amorphous In-Ga-Zn oxide (In:Ga:Zn = 5:1:3), In atom (bonded to 6 O at 2.17 to 2.49 Å), defect-free, quenched sample 2
functional: r²SCAN
remark: such values missed their lab check, which had only other elements; a learned potential made the glass
C_Q (e²qQ/h) of ¹¹⁵In: 207 MHz
quadrupolar asymmetry: 0.57

amorphous In2O3, In atom (bonded to 4 O; to 5 O without the defect; 3.34 Å from the defect) at an O vacancy (charge +2; the missing O was bonded to 3 In; nearest metals In at 2.1 Å, In at 2.5 Å, In at 3.3 Å, In at 3.4 Å and In at 3.5 Å)
functional: LAK on r²SCAN geometries
remark: such values missed their lab check, which had only other elements; a learned potential made the glass; includes a lasting rearrangement of the glass
C_Q (e²qQ/h) of ¹¹⁵In: 198 MHz

amorphous In-Ga-Zn oxide (In:Ga:Zn = 4:1:1), In atom (bonded to 6 O; 3.76 Å from the defect) at an O vacancy holding two H (charge 0; as two H on metals; the missing O was bonded to 3 In and 1 Ga; nearest metals In at 2.2 Å, In at 2.2 Å, In at 2.2 Å, Ga at 2.3 Å and In at 3.1 Å)
functional: LAK on r²SCAN geometries
remark: such values missed their lab check, which had only other elements; a learned potential made the glass
C_Q (e²qQ/h) of ¹¹⁵In: 201 MHz

amorphous phase of In-Ga-Zn-O with 1:1:2 cation stoichiometry, In atom (with a share of the trapped electrons; neighbours O at 2.07, 2.27, 2.28 and 2.32 Å; nearest metal Zn at 2.56 Å; 1.97 Å from the defect) at an O vacancy holding one H (charge -1; as H on metal; the missing O was bonded to 1 In and 2 Zn; nearest metals Zn at 1.6 Å, Zn at 1.9 Å, In at 2.0 Å, Zn at 3.0 Å and Zn at 3.1 Å)
functional: HSE06 on r²SCAN geometries
remark: such values missed their lab check, which had only other elements; a learned potential made the glass; it may ionize in a larger cell; metals trap two of the electrons, and in HSE06 such forms are almost never as stable as charge +1
C_Q (e²qQ/h) of ¹¹⁵In: -447 MHz
quadrupolar asymmetry: 0.39

a-InGaZnO4 (low density, 5.24 g/cc), In atom (bonded to 5 O; 3.43 Å from the defect) at an O vacancy holding one H (charge -1; as H on metal; the missing O was bonded to 2 In and 1 Zn; nearest metals In at 1.6 Å, In at 1.8 Å, Zn at 2.2 Å, Zn at 2.6 Å and In at 3.4 Å)
functional: LAK on r²SCAN geometries
remark: such values missed their lab check, which had only other elements; a learned potential made the glass; metals trap two of the electrons, and in HSE06 such forms are almost never as stable as charge +1
C_Q (e²qQ/h) of ¹¹⁵In: 102 MHz

amorphous In-Zn oxide (In:Zn = 2:1), In atom (bonded to 6 O; 3.07 Å from the defect) at interstitial H (charge -1; as a hydroxyl; nearest metals Zn at 2.2 Å, In at 2.6 Å, Zn at 2.9 Å, In at 3.1 Å and In at 3.1 Å)
functional: HSE06 on r²SCAN geometries
remark: such values missed their lab check, which had only other elements; a learned potential made the glass; the structure isn't a minimum in HSE06; it may ionize in a larger cell; metals trap two of the electrons, and in HSE06 such forms are almost never as stable as charge +1; includes a lasting rearrangement of the glass
C_Q (e²qQ/h) of ¹¹⁵In: -133 MHz

amorphous phase of In-Ga-Zn-O with 3:1:2 cation stoichiometry, In atom (bonded to 5 O at 2.05 to 2.37 Å), defect-free, melt-quenched sample 7
functional: r²SCAN
remark: such values missed their lab check, which had only other elements; a learned potential made the glass
C_Q (e²qQ/h) of ¹¹⁵In: 234 MHz
quadrupolar asymmetry: 0.60

amorphous In-Ga-Zn oxide (In:Ga:Zn = 10:1:1), In atom (bonded to 6 O at 2.06 to 2.29 Å), defect-free, quenched sample 3
functional: LAK on r²SCAN geometries
remark: such values missed their lab check, which had only other elements; a learned potential made the glass
C_Q (e²qQ/h) of ¹¹⁵In: 226 MHz

amorphous phase of In-Ga-Zn-O with 2:1:1 cation stoichiometry, In atom (with a share of the trapped electrons; neighbours O at 2.11, 2.18, 2.20, 2.26 and 2.26 Å; nearest metal In at 2.87 Å; 1.86 Å from the defect) at an O vacancy (charge 0; the missing O was bonded to 3 In; nearest metals In at 1.7 Å, In at 1.9 Å, In at 2.3 Å, In at 3.1 Å and Ga at 3.3 Å)
functional: LAK on r²SCAN geometries
remark: such values missed their lab check, which had only other elements; a learned potential made the glass
C_Q (e²qQ/h) of ¹¹⁵In: -184 MHz
quadrupolar asymmetry: 0.50

indium gallium oxide (amorphous, 3 In per 1 Ga), In atom (bonded to 5 O; to 6 O without the defect; 2.40 Å from the defect) at an O vacancy (charge 0; the missing O was bonded to 3 In and 1 Ga; nearest metals Ga at 1.6 Å, In at 1.9 Å, In at 2.4 Å, In at 2.5 Å and In at 3.7 Å)
functional: HSE06 on r²SCAN geometries
remark: such values missed their lab check, which had only other elements; a learned potential made the glass
C_Q (e²qQ/h) of ¹¹⁵In: 161 MHz

amorphous phase of In-Ga-Zn-O with 2:1:2 cation stoichiometry, In atom (bonded to 5 O and 1 H; to 5 O without the defect; 2.00 Å from the defect) at interstitial H (charge -1; as H on metal; nearest metals In at 1.8 Å, In at 2.0 Å, In at 3.0 Å, Ga at 3.0 Å and Zn at 3.2 Å)
functional: r²SCAN
remark: such values missed their lab check, which had only other elements; a learned potential made the glass; usually not the lowest form at this charge
C_Q (e²qQ/h) of ¹¹⁵In: -177 MHz
quadrupolar asymmetry: 0.18

amorphous phase of In-Ga-Zn-O with 4:2:3 cation stoichiometry, In atom (bonded to 5 O and 1 H; to 6 O without the defect; 1.90 Å from the defect) at an O vacancy holding one H (charge +1; as H on metal; the missing O was bonded to 3 In and 1 Zn; nearest metals In at 2.1 Å, In at 2.3 Å, Zn at 2.4 Å, In at 2.7 Å and Zn at 3.1 Å)
functional: r²SCAN
remark: such values missed their lab check, which had only other elements; a learned potential made the glass
C_Q (e²qQ/h) of ¹¹⁵In: -114 MHz
quadrupolar asymmetry: 0.76

amorphous phase of In-Ga-Zn-O with 2:2:1 cation stoichiometry, In atom (with a share of the trapped electrons; neighbours O at 2.06, 2.14, 2.20 and 2.28 Å; nearest metal In at 2.74 Å; 3.97 Å from the defect) at interstitial H (charge -1; as a hydroxyl; nearest metals In at 2.6 Å, Ga at 2.7 Å, In at 2.8 Å, In at 2.9 Å and In at 2.9 Å)
functional: HSE06 on r²SCAN geometries
remark: such values missed their lab check, which had only other elements; a learned potential made the glass; the structure isn't a minimum in HSE06; metals trap two of the electrons, and in HSE06 such forms are almost never as stable as charge +1; includes a lasting rearrangement of the glass; the sign means little, as η is near 1
C_Q (e²qQ/h) of ¹¹⁵In: -118 MHz
quadrupolar asymmetry: 0.92

indium gallium oxide (amorphous, 1 In per 1 Ga), In atom (bonded to 6 O at 2.11 to 2.44 Å), defect-free, melt-quenched sample 4
functional: r²SCAN
remark: such values missed their lab check, which had only other elements; a learned potential made the glass
C_Q (e²qQ/h) of ¹¹⁵In: 211 MHz
quadrupolar asymmetry: 0.56

amorphous phase of In-Ga-Zn-O with 1:2:1 cation stoichiometry, In atom (with a share of the trapped electrons; neighbours O at 2.15, 2.15 and 2.15 Å; nearest metal Ga at 2.67 Å; 2.5 Å from the defect) at interstitial H (charge -1; as a hydroxyl; nearest metals Ga at 2.4 Å, In at 2.5 Å, Ga at 3.0 Å, In at 3.3 Å and Ga at 3.3 Å)
functional: HSE06 on r²SCAN geometries
remark: such values missed their lab check, which had only other elements; a learned potential made the glass; metals trap two of the electrons, and in HSE06 such forms are almost never as stable as charge +1; includes a lasting rearrangement of the glass; the sign means little, as η is near 1
C_Q (e²qQ/h) of ¹¹⁵In: -383 MHz
quadrupolar asymmetry: 0.93

indium gallium oxide (amorphous, 2 In per 1 Ga), In atom (bonded to 6 O at 2.05 to 2.60 Å), defect-free, melt-quenched sample 2
functional: r²SCAN
remark: such values missed their lab check, which had only other elements; a learned potential made the glass
C_Q (e²qQ/h) of ¹¹⁵In: -352 MHz
quadrupolar asymmetry: 0.69

amorphous phase of In-Ga-Zn-O with 3:1:1 cation stoichiometry, In atom (bonded to 6 O; 2.84 Å from the defect) at interstitial H (charge -1; as a hydroxyl; nearest metals Zn at 2.3 Å, Zn at 2.5 Å, In at 2.5 Å, In at 2.8 Å and Ga at 3.0 Å)
functional: LAK on r²SCAN geometries
remark: such values missed their lab check, which had only other elements; a learned potential made the glass; metals trap two of the electrons, and in HSE06 such forms are almost never as stable as charge +1; includes a lasting rearrangement of the glass
C_Q (e²qQ/h) of ¹¹⁵In: 126 MHz

amorphous phase of In-Ga-Zn-O with 3:2:1 cation stoichiometry, In atom (bonded to 5 O and 1 H; to 6 O without the defect; 2.12 Å from the defect) at an O vacancy holding one H (charge +1; as H on metal; the missing O was bonded to 3 In and 1 Ga; nearest metals In at 1.9 Å, In at 2.2 Å, In at 2.6 Å, Ga at 2.7 Å and In at 3.8 Å)
functional: LAK on r²SCAN geometries
remark: such values missed their lab check, which had only other elements; a learned potential made the glass; the sign means little, as η is near 1
C_Q (e²qQ/h) of ¹¹⁵In: -155 MHz

indium zinc oxide (amorphous, 1 In per 1 Zn), In atom (bonded to 6 O; 3.77 Å from the defect) at interstitial H (charge -1; as a hydroxyl; nearest metals In at 2.6 Å, In at 2.7 Å, In at 2.7 Å, Zn at 2.9 Å and Zn at 3.1 Å)
functional: HSE06 on r²SCAN geometries
remark: such values missed their lab check, which had only other elements; a learned potential made the glass; metals trap two of the electrons, and in HSE06 such forms are almost never as stable as charge +1; includes a lasting rearrangement of the glass
C_Q (e²qQ/h) of ¹¹⁵In: -107 MHz

amorphous In-Ga-Zn oxide (In:Ga:Zn = 5:1:6), In atom (bonded to 4 O; to 6 O without the defect; 2.52 Å from the defect) at interstitial H (charge -1; as a hydroxyl; nearest metals Zn at 2.4 Å, Zn at 2.5 Å, In at 2.5 Å, Zn at 2.5 Å and In at 2.9 Å)
functional: r²SCAN
remark: such values missed their lab check, which had only other elements; a learned potential made the glass; metals trap two of the electrons, and in HSE06 such forms are almost never as stable as charge +1; includes a lasting rearrangement of the glass
C_Q (e²qQ/h) of ¹¹⁵In: 213 MHz
quadrupolar asymmetry: 0.37